Computed values

[DFT (LDA)] AgCuS [Cmcm], (010) biaxial strain, ε = -1.2% (remark: doubtful: it relaxed to a cell whose proportions differ from the given one's by over 8%): energy relative to the unstrained cell = 1.325 meV/atom, mean in-plane stress, positive in tension = -1.120 GPa
[DFT-PBE] marcasite-type FeSe₂ [Pnnm], (010) biaxial strain, ε = +1% (remark: without LO-TO splitting): highest zone-center phonon frequency = 298 cm⁻¹
[SCAN] Fe₃Sn₂ [R3̄m] (remark: doubtful: it includes the strain energy of another functional's geometry): formation energy = 0.00 eV per atom
[PET-OMat-S (machine-learned potential)] BaO₆Ti₂Zr [R32], pressure: 6 GPa: volume = 12.1 Å³ per atom